When 1/2[11̄0](111) slip in aluminum arsenide (No. 216) (shuffle-type slip, 10×10²⁰ e⁻/cm³ of free carriers) is calculated with LDA on r2SCAN geometries (remark: not checked against measurements), the unstable SFE with out-of-plane relaxation only is 913 mJ/m².
We ran r2SCAN+rVV10 on the band of the N-H stretch of weakly hydrogen-bonded NH bonded to two Si (2 modes per cell) at the reacting site before the step Mo(CO)6 → Mo(CO)5* + CO on β-Si3N4(0001) with 6.0 NH2 and 6.0 NH per nm² (1.5 nm² cell) (remark: not checked against measurements) and found that its out-of-plane IR intensity per cell is 22 km/mol.
When a Ga atom (bonded to 4 O; 3.42 Å from the defect) at an O vacancy holding two H (charge +2; as one H on metal and a hydroxyl; the missing O was bonded to 2 Ga and 2 Zn; nearest metals Ga at 1.8 Å, Ga at 1.9 Å, Zn at 2.6 Å, Zn at 3.4 Å and Zn at 3.6 Å) in amorphous InGaZnO4 of low density (5.24 g/cm³) is calculated with HSE06 on r2SCAN geometries (remark: such values missed their lab check; a learned potential made the glass; includes a lasting rearrangement of the glass), the ⁷¹Ga quadrupolar coupling constant C_Q is -11.8 MHz.
When the gas-phase reaction SnCl3(NHEt) → SnHCl3 + HN=CHMe is calculated with PBE0-D3(BJ) (remark: not checked against measurements), the Δ‡H at 298 K (one step) is 217.6 kJ mol⁻¹ and the one-step entropy change on activation at 298 K and 1 bar is -4 J/(mol K).
We ran rev-vdW-DF2 on BH₂Cl(a) → BH₂(a) + Cl(a) on the W(110) facet (remark: this method missed its lab check) and found that its E_a from the adsorbed reactant is 0.18 eV and its saddle-point energy with respect to the gaseous reactant is -2.69 eV.
We ran B2GP-PLYP-D3(BJ)//ωB97X-D3(BJ) on the gas-phase dissociation SiCl4(NHMe2) → SiCl3(NHMe2) + Cl (remark: not checked against measurements) and found that its BDE(0 K) is 4.15 eV.
We ran PBEsol ΔSCF on r2SCAN+rVV10 geometries on a C atom (bonded to 3 H and Al; one of 2 alike) of intact adsorbed AlMe2(OiPr) on Mo(110), with half a layer of O in threefold hollows (2×1) (coverage 0.89 per nm²) (remark: its lab check passed, but had no case like this; at best metastable, as a reacted form is lower; the hole is probably overscreened in this small cell) and found that its C 1s BE (vs. E_F, one-point calibration to experiment) is 283.43 eV.
When the Al_Ni defect 0.5 Å beneath the Ni/Si-terminated (111) surface of NiSi (indices refer to a cell with b < a < c) is calculated with rev-vdW-DF2 (remark: this method missed its lab check on pure metals), the Al_Ni defect formation energy (μ_Al from solid Al, μ_Ni from ferromagnetic bulk Ni) is 0.36 eV and the ΔE_seg (this site minus the equivalent site at 4.0 Å depth) is -1.53 eV.
We ran r2SCAN on an ordered alloy with Sn on 1 of 8 Al sites in AlN (P63mc) (wurtzite structure, neutral Al7SnN8 cell of symmetry P3m1, in shear on (10-10) along [-12-10], other stresses relaxed) (remark: run without spin, though a magnetic state lies lower at the highest stress) and found that its ΔV/V_0 at shear strain γ = 17.5% is -1.2 %, its ΔV/V_0 at shear strain γ = 21% is -1.7 %, its ΔV/V_0 at shear strain γ = 24.5% is -2.3 %, its ΔV/V_0 at shear strain γ = 26.2% is -2.8 % and its ΔV/V_0 at shear strain γ = 28% is -3.3 %.
When a regular Si-N bond near the interface of nitrided SiO2 on the polar faces of 4H-SiC (0.3 Å into the amorphous SiO2 from interface 1, the Si face, (0001), of 4H-SiC against nitrided SiO2, total charge 0, reaction: Si-N + H2 → Si-H + H-N) is calculated with HSE06 (remark: one path at one site in one model; more than one step, with one saddle converged; not checked against measurements), the forward activation energy is 1.88 eV and the reverse barrier is 1.18 eV.
When an isolated pair of neutral Nb and In atoms (lowest electronic state found, head-on collision, by centre-of-mass energy) is calculated with scalar-relativistic r2SCAN (remark: not checked against measurements), the classical turning point at 1000 eV is 0.698 angstrom and the classical turning point at 3000 eV is 0.4943 angstrom.
When an antiparallel bilayer of WSe2 sliding from AbA BaB to AbA CbC stacking (sites lettered from the bottom, anions in capitals) is calculated with r2SCAN+rVV10, the lattice constant a (taken from the isolated layer and kept fixed) is 3.303 angstrom.
When an O atom (bonded to 4 In at 2.17 to 2.34 Å) in amorphous 3:1:2 indium-gallium-zinc oxide (defect-free quenched configuration #4) is calculated with LAK on r2SCAN geometries (remark: such values missed their lab check; a learned potential made the glass), the oxygen-17 quadrupolar coupling C_Q is 2.08 MHz.
When one NH3 molecule in hydrogen-free a-SiOC containing 9 at.% carbon (Si₄₂C₁₀O₆₄ cell) (lowest-energy interstitial site of one cell, centre 2.38 Å from the nearest pristine host atom, shortest contact with the host N···Si 1.97 Å) is calculated with PBE0-D3(BJ) on r2SCAN+rVV10 geometries (remark: not checked against measurements; the glass is a bond-switching model; for the intact gas, which may also react with the glass), the binding energy of the dissolved species in the host (free gas as zero, negative if bound) is -1.27 eV.
When the gas-phase dissociative ionization e⁻ + SnFI2 → SnFI⁺ + I + 2 e⁻ is calculated with r2SCAN-D4//ωB97X-D3(BJ) (remark: not checked against measurements), the thermochemical reaction threshold ΔE(0 K) is 10.23 eV.
When ZrBeSi (No. 194) (geometry optimized at the r²SCAN level) is calculated with PBEsol + Boltzmann transport with a constant mean free path (remark: the same calculation in r2SCAN missed its lab check), the ordinary Hall coefficient R_0 at 295 K in a weak field parallel to a (negative for electron-like carriers) is -6.10 ×10⁻¹⁰ m³/C, the low-field ordinary Hall coefficient R_H at 295 K for B ∥ c is -20.8 ×10⁻¹⁰ m³/C and the ordinary Hall coefficient R_0 in the weak-field limit at 295 K, averaged over directions (negative for electron-like carriers) is -11.0 ×10⁻¹⁰ m³/C.